r2SCAN+rVV10 gives polar orthorhombic (Pca21) Hf0.5Zr0.5O2 with Mg on 3.12% of the cation sites and Ta on 6.25% of the cation sites (stress-free, one quasi-random Zr15Hf14Ta2MgO64 cell) a mean Born effective charge of Ta of 6.23 e, a mean Born effective charge of Hf of 5.25 e, a mean Born effective charge of Zr of 5.34 e, a mean Born effective charge of Mg of 2.41 e and a mean Born effective charge of O of -2.63 e.